First-principles data

Within r2SCAN+rVV10, an ultrathin sheet of HfTaS2Te2 (-0.5% in-plane biaxial strain) is found to have a work function of 4.7 eV.

An ultrathin sheet of Zn3FeBr8 was studied in DFT (LDA), where its work function equals 5.4 eV.

A sheet of SnCl5 was studied in DFT (LDA), where its work function equals 7.1 eV.

Within DFT-PBEsol, an ultrathin sheet of MoSeTe (-1.5% in-plane biaxial strain) (remark: doubtful) is found to have a work function of 4.7 eV.

Within DFT-PBE, a sheet of MnFeBr4 is found to have a work function of 5.3 eV.

Within DFT (LDA), an ultrathin sheet of SnSiS2Se2 (remark: doubtful) is found to have a work function of 6.0 eV.

An ultrathin sheet of Ta2CTe2 was studied in PBE+SOC, where its work function equals 4.2 eV.

An ultrathin sheet of Cr3Se4 was studied in DFT (LDA), where its work function equals 5.1 eV.

A sheet of TaSe2 was studied in DFT-PBE, where its work function equals 5.4 eV.

An ultrathin sheet of NbS2 (-3% in-plane biaxial strain) was studied in DFT-r2SCAN, where its work function equals 5.4 eV.

A sheet of Ti2S2Se was studied in DFT-PBE, where its work function equals 4.6 eV.

An ultrathin sheet of TiMoTe4 was studied in r2SCAN+rVV10 (remark: doubtful), where its work function equals 5.2 eV.

Within DFT-PBEsol, an ultrathin sheet of Ta4SeS (remark: doubtful) is found to have a work function of 3.8 eV.

An ultrathin sheet of WSSe (with the lattice vectors of SnSSe) was studied in DFT-PBEsol (remark: doubtful), where its work function equals 5.4 eV.

An ultrathin sheet of Sn2S3Te (with the lattice vectors of W2S3Te) was studied in DFT-HSE06 (remark: doubtful: this k-mesh is coarse for a metal), where its work function equals 4.4 eV.

Within DFT-PBE, an ultrathin sheet of NbMoSe4 (+1.5% in-plane biaxial strain) is found to have a work function of 5.5 eV.

An ultrathin sheet of Ta2W2S4Te3Se was studied in DFT-r2SCAN (remark: doubtful), where its work function equals 5.7 eV.

An ultrathin sheet of SbSBr (with the lattice vectors of NiSBr) was studied in rev-vdW-DF2, where its work function equals 5.9 eV.

An ultrathin sheet of ReSeTe was studied in DFT (LDA) (remark: doubtful), where its work function equals 3.6 eV.

An ultrathin sheet of MoTe2 was studied in rSCAN, where its work function equals 4.7 eV.

Within PBE+SOC, an ultrathin sheet of ZrSnSe4 (+1.6% in-plane biaxial strain) is found to have a work function of 5.9 eV.

Within DFT-PBE, an ultrathin sheet of VS2 is found to have a work function of 5.9 eV.

Within DFT-PBE, a sheet of NbSe2 (+1.5% uniaxial strain in its plane, at right angles to a shortest lattice vector, other dimensions held) is found to have a work function of 5.6 eV.

Within DFT-PBEsol, an ultrathin sheet of VO2 is found to have a work function of 6.6 eV.